Calculated properties

pristine p(2×2)-reconstructed Si(100) with buckled dimers, C atom (bonded to H and 2 C) of intact adsorbed Pt(MeCp)Me3, areal coverage of 0.85 per square nanometer by PBEsol ΔSCF on r2SCAN+rVV10 geometries (remark: its lab check passed, but had no case like this; partly dissociated, with a bond stretched by over 18%; at best metastable, as a reacted form is lower) => binding energy E_b of the carbon 1s level with respect to the vacuum level of the surface without adsorbates (calibrated to one measured line) 289.01 eV
hydroxylated wurtzite ZnO(0001), with 5.6 bridging OH per nm², C atom (in C6H15InN; bonded to 3 H and In) of the adsorbed product of the step O-H* + InMe2(dmp) → O-InMe(dmp)* + CH4 (dmp = 3-dimethylaminopropyl), coverage 0.92 per nm² by r2SCAN ΔSCF on r2SCAN+rVV10 geometries (remark: its lab check passed, but had no case like this; the slab has an unscreened polarization field; the slab's own field lowers the top's lines by roughly 0.2 eV against the substrate's; the product may have lower forms) => binding energy E_b of the carbon 1s level with respect to the vacuum level of the surface without adsorbates (calibrated to one measured line) 287.20 eV
Ru(0001) slab with an ordered (2×2) overlayer of O adatoms in threefold hcp positions (¼ monolayer), C atom (bonded to 2 H, N and C; C-N 1.46 Å, C-C 1.53 Å; one of 5 alike) of intact adsorbed Hf(NEt2)4, areal coverage of 0.57 per square nanometer by RPBE ΔSCF on r2SCAN+rVV10 geometries (remark: its lab check passed, but had no case like this; a charge-transfer final state, so the main line may lie higher) => C 1s binding energy (referenced to the Fermi level, calibrated to one measured line) 285.48 eV
hydroxylated monoclinic ZrO2(-111), with 4.5 bridging OH per nm², C atom (bonded to 2 H, C and Zn) of intact adsorbed ZnEt2, coverage 0.75 per nm² by HSE06 ΔSCF on r2SCAN+rVV10 geometries (remark: its lab check passed, but had no case like this; a bond of the surface opens) => binding energy E_b of the carbon 1s level with respect to the vacuum level of the surface without adsorbates (calibrated to one measured line) 287.97 eV
(111) surface of TiN with a full NH overlayer where the next nitrogen layer would lie, C atom (in C6H18N3Ti; bonded to 3 H and C; one of 2 alike) of the adsorbed product of the step N-Ti(NEtMe)3* + NH3 → N-Ti(NH2)(NEtMe)2* + HNEtMe (earlier: Ti(NEtMe)4 binds at N-H and loses NEtMe as HNEtMe), areal coverage of 1.08 per square nanometer by RPBE ΔSCF on r2SCAN+rVV10 geometries (remark: its lab check passed, but had no case like this; an idealized termination; the product may have lower forms; the hole is probably overscreened in this small cell; a charge-transfer final state, so the main line may lie higher) => C 1s binding energy (referenced to the Fermi level, calibrated to one measured line) 285.75 eV
Ge(100)-(2×1), with one OH and one H on each dimer, and every OH on the same side of the row, C atom (in C5H5Mg; bonded to H, 2 C and Mg; one of 5 alike) of the adsorbed product of the step O-H* + MgCp2 → O-Mg(C5H5)* + CpH, coverage 0.78 per nm² by PBEsol ΔSCF on r2SCAN+rVV10 geometries (remark: its lab check passed, but had no case like this; the product may have lower forms) => binding energy E_b of the carbon 1s level with respect to the vacuum level of the surface without adsorbates (calibrated to one measured line) 288.70 eV
adsorbate-free Rh (111) facet, C atom (bonded to 3 H and C) of intact adsorbed HNEtMe, areal coverage of 1.01 per square nanometer by r2SCAN ΔSCF on r2SCAN+rVV10 geometries (remark: its lab check passed, but had no case like this) => C 1s binding energy (referenced to the Fermi level, calibrated to one measured line) 284.65 eV
bare Cu(111), C atom (bonded to H, 2 C and Zr; one of 5 alike) of intact adsorbed ZrCp(NMe2)3, coverage 0.67 per nm² by RPBE ΔSCF on r2SCAN+rVV10 geometries (remark: its lab check passed, but had no case like this; a charge-transfer final state, so the main line may lie higher) => C 1s binding energy (referenced to the Fermi level, calibrated to one measured line) 285.21 eV
β-Si3N4 (0001) facet functionalized with NH2 at 6.0/nm² and NH at 6.0/nm², C atom (in C12H29N3Ta; bonded to 3 H and C; one of 7 alike) of the adsorbed product of the step N-H* + Ta(NtBu)(NEt2)3 → N-Ta(NtBu)(NEt2)2* + HNEt2, areal coverage of 0.67 per square nanometer by HSE06 ΔSCF on r2SCAN+rVV10 geometries (remark: its lab check passed, but had no case like this; the product may have lower forms) => binding energy E_b of the carbon 1s level with respect to the vacuum level of the surface without adsorbates (calibrated to one measured line) 289.03 eV
clean (10-10) surface of AlN, C atom (bonded to 3 H and C; 2.5 Å above the adsorbate-free surface's top heavy atom) of intact adsorbed AlEt3, areal coverage of 1.08 per square nanometer by HSE06 ΔSCF on r2SCAN+rVV10 geometries (remark: its lab check passed, but had no case like this; partly dissociated, with a bond stretched by over 18%; at best metastable, as a reacted form is lower) => binding energy E_b of the carbon 1s level with respect to the vacuum level of the surface without adsorbates (calibrated to one measured line) 289.78 eV
clean (111) surface of Cu2O, C atom (bonded to O and Mo; one of 4 alike) of intact adsorbed Mo(CO)6, areal coverage of 0.81 per square nanometer by PBEsol ΔSCF on r2SCAN+rVV10 geometries (remark: its lab check passed, but had no case like this; another termination may be more stable; the surface is metastable, as it has a lower form; partly dissociated, with a bond stretched by over 18%; includes a rearrangement of the slab; a bond of the surface opens; less sure, as electrons probably drifted into a level that the hole pulls down) => binding energy E_b of the carbon 1s level with respect to the vacuum level of the surface without adsorbates (calibrated to one measured line) 291.90 eV
OH-terminated bixbyite Y2O3(111) with a bridging OH density of 3.1 nm⁻², C atom (in C2H6Al; bonded to 3 H and Al; C-Al 1.99 Å) of the adsorbed product of the step O-H* + AlMe3 → O-AlMe2* + CH4, areal coverage of 0.52 per square nanometer by r2SCAN ΔSCF on r2SCAN+rVV10 geometries (remark: its lab check passed, but had no case like this; the product may have lower forms) => binding energy E_b of the carbon 1s level with respect to the vacuum level of the surface without adsorbates (calibrated to one measured line) 287.49 eV
adsorbate-free W (110) facet, C atom (in C3NiO3; bonded to O and Ni, and to 3 W of the surface; one of 2 alike) of the adsorbed product of the step Ni(CO)4 → Ni(CO)3* + CO*, areal coverage of 0.88 per square nanometer by r2SCAN ΔSCF on r2SCAN+rVV10 geometries (remark: its lab check passed, but had no case like this; the product may have lower forms) => C 1s binding energy (referenced to the Fermi level, calibrated to one measured line) 284.59 eV
Mo(110) with half a monolayer of O adsorbed at three-fold hollows in a (2×1) pattern, C atom (in C4H10O3P; bonded to 2 H, C and P) of reacted BuPO3H2 (split into C4H10O3P (on Mo) and H (on O)), areal coverage of 0.55 per square nanometer by RPBE ΔSCF on r2SCAN+rVV10 geometries (remark: its lab check passed, but had no case like this; other products may be lower) => C 1s binding energy (referenced to the Fermi level, calibrated to one measured line) 285.35 eV
amorphous InGaZnO4 with 6.9 OH per nm², C atom (in C6H16N2Zr; bonded to 2 H, N and C; one of 2 alike) of the adsorbed product of the step O-H* + O-Zr(NEtMe)3* → (O)2Zr(NEtMe)2* + HNEtMe (earlier: Zr(NEtMe)4 binds at O-H and loses NEtMe as HNEtMe), coverage 0.86 per nm² by HSE06 ΔSCF on r2SCAN+rVV10 geometries (remark: its lab check passed, but had no case like this; one small patch, and a learned potential made the glass; the surface is metastable, as it has a lower form; the product may have lower forms) => binding energy E_b of the carbon 1s level with respect to the vacuum level of the surface without adsorbates (calibrated to one measured line) 290.34 eV
OH-terminated α-cristobalite SiO2(101) bearing 4.9 single Si–OH groups per square nanometer, C atom (in a molecule with no bond to the surface; bonded to 3 H and C; one of 4 alike) of intact adsorbed Pd(acac)2, areal coverage of 0.61 per square nanometer by PBEsol ΔSCF on r2SCAN+rVV10 geometries (remark: its lab check passed, but had no case like this) => binding energy E_b of the carbon 1s level with respect to the vacuum level of the surface without adsorbates (calibrated to one measured line) 290.68 eV
adsorbate-free Al (111) facet, C atom (in C4O4W; bonded to O and W; one of 4 alike) of the adsorbed product of the step W(CO)5* → W(CO)4* + CO* (earlier: W(CO)6 dissociates at its bond to CO), areal coverage of 0.91 per square nanometer by r2SCAN ΔSCF on r2SCAN+rVV10 geometries (remark: its lab check passed, but had no case like this; the product may have lower forms) => C 1s binding energy (referenced to the Fermi level, calibrated to one measured line) 285.92 eV
fluorinated monoclinic HfO2(-111) with a surface F density of 18.3 × 10¹⁴ cm⁻², C atom (bonded to 3 H and C; one of 3 alike) of intact adsorbed dicobalt hexacarbonyl tert-butylacetylene, areal coverage of 0.76 per square nanometer by r2SCAN ΔSCF on r2SCAN+rVV10 geometries (remark: its lab check passed, but had no case like this; the surface is metastable, as it has a lower form; a bond of the surface opens; less sure, as electrons probably drifted into a level that the hole pulls down) => binding energy E_b of the carbon 1s level with respect to the vacuum level of the surface without adsorbates (calibrated to one measured line) 290.68 eV
hydroxylated bixbyite In2O3(111), with 3.4 bridging OH per nm², C atom (in C8H24N4Ta; bonded to 3 H and N; one of 8 alike) of the adsorbed product of the step O-H* + Ta(NMe2)5 → O-Ta(NMe2)4* + HNMe2, coverage 0.56 per nm² by PBEsol ΔSCF on r2SCAN+rVV10 geometries (remark: its lab check passed, but had no case like this; the product may have lower forms) => binding energy E_b of the carbon 1s level with respect to the vacuum level of the surface without adsorbates (calibrated to one measured line) 290.14 eV
Si0.5Ge0.5(100)-(2×1), with one Cl on each dimer atom, C atom (in C4H10AlO; bonded to H, O and 2 C) of reacted AlMe2(OiPr) (split into C4H10AlClO (with Cl from the slab, with no bond to the surface) and CH3 (on Ge)), coverage 0.82 per nm² by HSE06 ΔSCF on r2SCAN+rVV10 geometries (remark: its lab check passed, but had no case like this; one random arrangement of the alloy; other products may be lower) => binding energy E_b of the carbon 1s level with respect to the vacuum level of the surface without adsorbates (calibrated to one measured line) 291.27 eV
adsorbate-free Co (0001) facet, C atom (bonded to H, 2 C and Co; one of 2 alike) of intact adsorbed CoCp2, areal coverage of 1.19 per square nanometer by r2SCAN ΔSCF on r2SCAN+rVV10 geometries (remark: its lab check passed, but had no case like this; partly dissociated, with a bond stretched by over 18%; at best metastable, as a reacted form is lower) => C 1s binding energy (referenced to the Fermi level, calibrated to one measured line) 284.09 eV
bare 4H-polytype SiC(11-20), C atom (bonded to 3 H and O) of intact adsorbed MeOH, areal coverage of 0.93 per square nanometer by HSE06 ΔSCF on r2SCAN+rVV10 geometries (remark: at best metastable, as a reacted form is lower; less sure, as electrons probably drifted into a level that the hole pulls down) => binding energy E_b of the carbon 1s level with respect to the vacuum level of the surface without adsorbates (calibrated to one measured line) 292.24 eV, C 1s binding energy shift relative to the substrate peak 4.35 eV
clean (110) surface of RuAl, C atom (bonded to 3 C and Ru; C-C 1.43 to 1.52 Å, C-Ru 2.23 Å) of intact adsorbed (2,4-dimethylpentadienyl)(ethylcyclopentadienyl)ruthenium, areal coverage of 1.00 per square nanometer by PBEsol ΔSCF on r2SCAN+rVV10 geometries (remark: its lab check passed, but had no case like this; partly dissociated, with a bond stretched by over 18%) => C 1s binding energy (referenced to the Fermi level, calibrated to one measured line) 284.46 eV
(0001)-oriented hexagonal La2O3 with a hydroxylated surface carrying 10.0 OH sites per nm², C atom (bonded to 3 H and C; one of 2 alike) of intact adsorbed iPrOH, areal coverage of 0.83 per square nanometer by PBEsol ΔSCF on r2SCAN+rVV10 geometries (remark: its lab check passed, but had no case like this; one of several forms of this termination; the surface is metastable, as it has a lower form; a little less sure, as it converged slowly) => binding energy E_b of the carbon 1s level with respect to the vacuum level of the surface without adsorbates (calibrated to one measured line) 289.08 eV
pristine (1-102) facet of α-phase Al2O3, C atom (bonded to 2 H, O and C) of intact adsorbed EtOH, areal coverage of 0.82 per square nanometer by r2SCAN ΔSCF on r2SCAN+rVV10 geometries => binding energy E_b of the carbon 1s level with respect to the vacuum level of the surface without adsorbates (calibrated to one measured line) 292.38 eV
adsorbate-free Ti (0001) facet, C atom (in C2H3O; bonded to O and C, and to 3 Ti of the surface) of reacted acetic acid (split into C2H3O (on Ti) and OH (on Ti)), areal coverage of 0.84 per square nanometer by RPBE ΔSCF on r2SCAN+rVV10 geometries (remark: its lab check passed, but had no case like this; other products may be lower) => C 1s binding energy (referenced to the Fermi level, calibrated to one measured line) 284.42 eV
clean (10-10) surface of GaN, C atom (bonded to 2 H, C and S) of intact adsorbed EtSH, areal coverage of 1.01 per square nanometer by HSE06 ΔSCF on r2SCAN+rVV10 geometries (remark: its lab check passed, but had no case like this; at best metastable, as a reacted form is lower) => binding energy E_b of the carbon 1s level with respect to the vacuum level of the surface without adsorbates (calibrated to one measured line) 291.17 eV